Computed values

formula	space group	system	method	remark	result	experiment
Ge3C	Imm2	(100) surface, 9.3 Å film	GGA-PBEsol	-	work function 4.69 eV	-
Ag1 Pt4 Te8	I-4m2, #119	P(Te) (4-fold site), 1 in 16	MACE-MPA-0 (machine-learned potential)	-	substitution energy 0.33 eV	-
double perovskite La2NiTiO6 (010)	-	5.5 Å film	WC	-	net magnetization 0.20 μB per atom	-
Fe2Sn3Pb	Fmm2	-	GGA-PBEsol	-	D(E) averaged from about 0.4 eV below to about 0.4 eV above E_F 0.684 states/eV per atom; spin polarization P close to the Fermi level -30.06 %; largest local magnetic moment (spin contribution) 1.732 μ_B	-
Pb2CN2Br2	C2/m	-	r²SCAN	-	Debye temperature from elastic constants 172.1 K	-
TiMo2	P-3m1	(10-11) surface, 8.9 Å film	HSE03	doubtful: it includes the strain energy of another functional's geometry	surface energy per unit area 2.81 J m-2	-
MgScZnIn	F-43m	(110) surface, 16.8 Å film	HISS	-	work function 4.22 eV	-
Pd7SnGe2	I4/mmm	(100) surface, 6.0 Å film	HSE	-	work function 4.56 eV	-
ferroelectric LN	R3c, #161	Rh(Nb), 1 in 8	GGA-PBEsol	-	calculated largest energy gap near the Fermi level 1.419 eV; calculated HOMO-LUMO gap 0.000 eV	undoped LiNbO3 (R3c): optical gap 3.78 eV (single crystal, indirect, non-reduced crystal, optical absorption)
Ag1 La2 Sc1	P4mm, #99	Sc(Ag)^{0}, 32-atom cell	BEEF-vdW	-	D(E) averaged from about 0.4 eV below to about 0.4 eV above E_F 1.552 states/eV per atom	-
Se4 Ta3 (11-20)	P63/m, #176	10.0 Å film	BLYP	-	D(E) averaged from about 0.2 eV below to about 0.2 eV above E_F 0.549 states/eV per atom	-
Al1 As2 In3 Sb2	C2, #5	Si(Al), 1 in 5	HSE	-	calculated largest energy gap near the Fermi level 0.367 eV; calculated HOMO-LUMO gap 0.000 eV	-
In1 N1 Ti2 (11-20)	R-3m, #166	7.7 Å film	DFT-LDA	-	calculated electronic band gap 0.00 eV	bulk In1 N1 Ti2 (Cr2AlC type, P63/mmc): band gap 0 eV (a metal, no gap)
Ca3 Ge4 Zn2 (010)	C2/m, #12	6.3 Å film	optB88-vdW	-	work function 3.84 eV	-
Co6 Ge4 Sc1 Si2	P6/mmm, #191	-	HSE	-	calculated electronic band gap 0.00 eV	-
Mo3 Re1 S5 Se3	Cm, #8	V(S)^{0} (site 5 of 5), 24-atom cell	r²SCAN+rVV10	-	D(E) averaged from about 0.4 eV below to about 0.4 eV above E_F 0.358 states/eV per atom	-